compound	space group	observed	method	remark	ΔHf [eV/atom]
Sc₃Ag₃VSe₈	R3̄m, no. 166	-	HSE06	doubtful	-1.16
Li₂MgI₄	P1̄, no. 2	-	r2SCAN	-	-1.42
Cs₂Ge₂Se₅	P2₁/c, no. 14	-	HSE06	-	-0.82
TiAu₄	I4/m, no. 87	-	PET-OMAD-S (machine-learned potential)	-	-0.34
HfTa3V4	P4/mmm	-	r2SCAN	-	0.08
SrCd₂Br₆	C2/m, no. 12	-	PBEsol	-	-1.36
Nd₂BiO₂	I4/mmm, no. 139	-	PBEsol	-	-2.63
Ni₃C	Pnma, no. 62	Ni3C (R-3c): formation enthalpy 38.456 kJ/mol (298 K)	SevenNet-l3i5 (machine-learned potential)	-	0.05